DFT results

Formula & Space group & Method & Result & observed \\
\hline
Ni2Al5Se2 & R-3m & r²SCAN & density ρ 4.08 g/cc; signed distance to the hull of all other phases (positive above) 164 meV per atom; E_coh 4.16 eV/atom; electronic DOS g(EF) 0.27 per eV per atom & - \\
TaW2Mo & C2/m & r²SCAN & density ρ 16.43 g/cc; signed distance to the hull of all other phases (positive above) 18 meV per atom; E_coh 7.49 eV/atom; electronic DOS g(EF) 0.33 per eV per atom & - \\
Bi(OH)2F & Pmmn & r2SCAN+D4 & density ρ 6.76 g/cc & - \\
CrGaB & Cmcm & r²SCAN & density ρ 7.17 g/cc; signed distance to the hull of all other phases (positive above) 140 meV per atom; E_coh 4.32 eV/atom; electronic DOS g(EF) 0.29 per eV per atom & - \\
AgNbO2F2 & Cmmm & r²SCAN & density ρ 5.23 g/cc; signed distance to the hull of all other phases (positive above) 38 meV per atom; E_coh 5.21 eV/atom & - \\
RbIn9As8Te2 & R3m & r2SCAN+rVV10 & density ρ 5.39 g/cc; signed distance to the hull of all other phases (positive above) 90 meV per atom; E_coh 3.08 eV/atom; electronic DOS g(EF) 0.19 per eV per atom & - \\
La3ScSb5 & P6_3/mcm & r2SCAN+rVV10 & density ρ 6.92 g/cc; signed distance to the hull of all other phases (positive above) -1 meV per atom; E_coh 4.69 eV/atom; electronic DOS g(EF) 0.29 per eV per atom & - \\
Sn3O2F2 & Fdd2 & r2SCAN+rVV10 & density ρ 5.30 g/cc; signed distance to the hull of all other phases (positive above) 72 meV per atom; E_coh 4.37 eV/atom & - \\
GaSnTaO6 & P42nm & r²SCAN & density ρ 7.62 g/cc; signed distance to the hull of all other phases (positive above) 31 meV per atom; E_coh 5.80 eV/atom & - \\
K4NaCuO3 & Immm & r2SCAN+rVV10 & density ρ 2.72 g/cc; signed distance to the hull of all other phases (positive above) 49 meV per atom; E_coh 3.14 eV/atom & - \\
GeSi15C16 & Pm & r2SCAN+rVV10 & density ρ 3.42 g/cc; signed distance to the hull of all other phases (positive above) 26 meV per atom; E_coh 6.52 eV/atom & - \\
YCd2Sc3Te8 & R-3m & r2SCAN+rVV10 & density ρ 5.37 g/cc; E_coh 4.04 eV/atom & - \\
Mg3Si2Se6 & P-31c & r2SCAN+rVV10 & density ρ 4.01 g/cc; signed distance to the hull of all other phases (positive above) 3 meV per atom; E_coh 3.88 eV/atom & - \\
tetragonal spinel zinc orthogermanate & - & r²SCAN & density ρ 6.08 g/cc; signed distance to the hull of all other phases (positive above) -31 meV per atom; E_coh 4.32 eV/atom & Zn2GeO4 (R-3): density 4.823 g/cm³ \\
RaCaSiO4 & Pnma & r²SCAN & density ρ 5.56 g/cc; signed distance to the hull of all other phases (positive above) 46 meV per atom; E_coh 6.00 eV/atom & - \\
ErZnGa & P6_3mc & r²SCAN & density ρ 8.68 g/cc; signed distance to the hull of all other phases (positive above) -65 meV per atom; electronic DOS g(EF) 0.12 per eV per atom & - \\
Mg16Pt9 & F-43m & r²SCAN & density ρ 8.12 g/cc; signed distance to the hull of all other phases (positive above) 56 meV per atom; E_coh 3.86 eV/atom; electronic DOS g(EF) 0.30 per eV per atom & - \\
spinel zinc indate & Fd-3m & r²SCAN & density ρ 6.71 g/cc; signed distance to the hull of all other phases (positive above) 33 meV per atom; E_coh 4.28 eV/atom & - \\
ScSe2 & C2/m & r²SCAN & density ρ 4.59 g/cc; signed distance to the hull of all other phases (positive above) 58 meV per atom; E_coh 4.61 eV/atom & - \\
V6RhAl & Pm-3 & r²SCAN & density ρ 6.72 g/cc; signed distance to the hull of all other phases (positive above) 40 meV per atom; E_coh 4.92 eV/atom; electronic DOS g(EF) 0.92 per eV per atom & - \\
NaGdBr4 & P2/c & r²SCAN & density ρ 4.18 g/cc; signed distance to the hull of all other phases (positive above) 10 meV per atom; E_coh 3.74 eV/atom & - \\
Hf6C5H & C2/m & r²SCAN & density ρ 12.53 g/cc; signed distance to the hull of all other phases (positive above) 14 meV per atom; E_coh 7.60 eV/atom; electronic DOS g(EF) 0.26 per eV per atom & - \\
rock-salt MgSe & Fm-3m & r2SCAN+rVV10 & density ρ 4.23 g/cc; signed distance to the hull of all other phases (positive above) -720 meV per atom; E_coh 3.73 eV/atom & density 4.2 g/cm³ (rock salt); MgSe (phase not stated): cohesive energy 662 kJ/mol (heats of formation) \\
Hf2SbSe6 & P-31m & r2SCAN+rVV10 & density ρ 6.74 g/cc; signed distance to the hull of all other phases (positive above) 49 meV per atom; E_coh 4.66 eV/atom; electronic DOS g(EF) 0.27 per eV per atom & - \\